Computed values

According to rVV10, TaO2 (Fmm2) has an electronic density of states near the Fermi level (within about 0.2 eV) of 0.633 states/eV per atom and an average band velocity magnitude at E_F of 2.159 10⁵ m/s. According to PBEsol, BaRu2Ge2 (Fddd) (-1.5% (010) biaxial strain) has an electronic density of states near the Fermi level (within about 0.2 eV) of 0.287 states/eV per atom, an elastic strain energy of 5.534 meV atom⁻¹ and an average in-plane stress (tensile positive) of -2.803 GPa. According to PBEsol+SOC, Co5Ni (Cmmm) (+1.6% uniaxial strain along [100]) has an electronic density of states near the Fermi level (within about 0.2 eV) of 1.155 states/eV per atom, a largest single-site spin moment (m_max) of 1.674 μB and a largest orbital moment magnitude on any atom of 0.074 μB. At the PBEsol level, YWO4 (Cmmm) shows an electronic density of states near the Fermi level (within about 0.2 eV) of 0.432 states/eV per atom. According to LDA+U, Ba2SrFeO6 (Fm-3m) has an electronic density of states near the Fermi level (within about 0.2 eV) of 0.535 states/eV per atom, a spin polarisation near the Fermi level of -70.73 % and a largest single-site spin moment (m_max) of 2.802 μB. At the rMS-RPBEl level, MoAs2 (Cmc21) (P = 3 GPa) shows an electronic density of states near the Fermi level (within about 0.2 eV) of 0.170 states/eV per atom. According to optPBE-vdW, TiCoGeSi (Pmn21) has an electronic density of states near the Fermi level (within about 0.2 eV) of 0.582 states/eV per atom. According to r²SCAN+SOC, Pt2Au (Fd-3m) (in the unit cell of Pt2Cu) has an electronic density of states near the Fermi level (within about 0.2 eV) of 0.528 states/eV per atom. According to optPBE-vdW, HfTa5Si4 (P4/m) has an electronic density of states near the Fermi level (within about 0.2 eV) of 0.516 states/eV per atom. According to r2SCAN, PdCu2Zn2 (R-3m) (in the unit cell of PdAu2Zn2) has an electronic density of states near the Fermi level (within about 0.2 eV) of 0.265 states/eV per atom. According to r2SCAN, CsAg3F6 (Cmmm) has an electronic density of states near the Fermi level (within about 0.2 eV) of 0.402 states/eV per atom. At the r2SCAN level, Nb3Al (P4/mmm) shows an electronic density of states near the Fermi level (within about 0.2 eV) of 0.639 states/eV per atom. According to r2SCAN, Cs2CuCl3Br (I4mm) has an electronic density of states near the Fermi level (within about 0.2 eV) of 0.508 states/eV per atom. At the LDA level, V3PdN (Pm-3m) shows an electronic density of states near the Fermi level (within about 0.2 eV) of 0.945 states/eV per atom. At the HSE06 level, P3Se4 (R-3m) shows an electronic density of states near the Fermi level (within about 0.2 eV) of 0.417 states/eV per atom. At the r2SCAN level, W3Mo4 (Fmm2) (+1.6% uniaxial strain parallel to [001]) shows an electronic density of states near the Fermi level (within about 0.2 eV) of 0.524 states/eV per atom, an elastic strain energy of 4.111 meV atom⁻¹ and a stress along the uniaxial loading direction (positive for tension) of 5.307 GPa. According to OFR2, Cu8Ga (I4/mmm) (+2% uniaxial strain parallel to [001]) has an electronic density of states near the Fermi level (within about 0.2 eV) of 0.321 states/eV per atom. At the AM05 level, LaPdPb (P-6m2) (on the lattice of LaPdGa) shows an electronic density of states near the Fermi level (within about 0.2 eV) of 0.610 states/eV per atom and an average band velocity magnitude at E_F of 3.926 10⁵ m/s. At the mBEEF level, Co2FeNi3 (P4/mmm) shows an electronic density of states near the Fermi level (within about 0.2 eV) of 0.640 states/eV per atom, a spin polarisation near the Fermi level of -60.83 % and a largest single-site spin moment (m_max) of 2.845 μB. According to PBEsol, Y4Ag2ZnGa (R-3m) has an electronic density of states near the Fermi level (within about 0.2 eV) of 0.925 states/eV per atom. At the r²SCAN+rVV10 level, V7Cu (I4/mmm) shows an electronic density of states near the Fermi level (within about 0.2 eV) of 1.146 states/eV per atom. According to r2SCAN, Ag9Cu (P4/m) has an electronic density of states near the Fermi level (within about 0.2 eV) of 0.261 states/eV per atom. According to HSE06, CoNiFe6 (Cmmm) (+2.25% shear strain between [010] and [100]) has an electronic density of states near the Fermi level (within about 0.2 eV) of 0.427 states/eV per atom, a spin polarisation near the Fermi level of -47.76 %, a largest single-site spin moment (m_max) of 3.115 μB, an elastic strain energy of 1.594 meV atom⁻¹ and a shear stress of 1.645 GPa. According to rev-vdW-DF2, Br (I4/mmm) has an electronic density of states near the Fermi level (within about 0.2 eV) of 0.449 states/eV per atom and an average band velocity magnitude at E_F of 12.22 10⁵ m/s. At the r2SCAN level, Pd3S (Cmcm) (+3% uniaxial strain parallel to [100]) shows an electronic density of states near the Fermi level (within about 0.2 eV) of 0.368 states/eV per atom, an elastic strain energy of 4.697 meV atom⁻¹ and a stress along the uniaxial loading direction (positive for tension) of 2.885 GPa. According to rVV10, A15 V3Ni has an electronic density of states near the Fermi level (within about 0.2 eV) of 1.553 states/eV per atom. According to r2SCAN, TaMo2N3 (R32) has an electronic density of states near the Fermi level (within about 0.2 eV) of 0.507 states/eV per atom, a G_H of 197.5 GPa, an E_Hill of 501.5 GPa, a C11 of 627.6 GPa, a C12 of 184.5 GPa and a C13 of 226.0 GPa. At the SOGGA level, Ca2Rh3Zn (R-3m) (+1% uniaxial strain parallel to [0001]) shows an electronic density of states near the Fermi level (within about 0.2 eV) of 0.943 states/eV per atom, an elastic strain energy of 0.894 meV atom⁻¹ and a stress along the uniaxial loading direction (positive for tension) of 1.639 GPa. At the HSE06 level, Ti4MgSiC2 (P-6m2) shows an electronic density of states near the Fermi level (within about 0.2 eV) of 0.323 states/eV per atom, a G_H of 90.46 GPa, an E_Hill of 221.6 GPa, a C11 of 302.2 GPa, a C12 of 74.84 GPa and a C13 of 50.89 GPa. At the BLYP level, Hf4Ir (Ibam) shows an electronic density of states near the Fermi level (within about 0.2 eV) of 1.193 states/eV per atom. According to r2SCAN, AlCu5 (P2/m) has an electronic density of states near the Fermi level (within about 0.2 eV) of 0.272 states/eV per atom. At the rSCAN level, TiNi2Pt (P4/mmm) (remark: doubtful: the average over energy may be far from the value at the Fermi level itself, and can even change the other way) shows an electronic density of states near the Fermi level (within about 0.2 eV) of 0.313 states/eV per atom.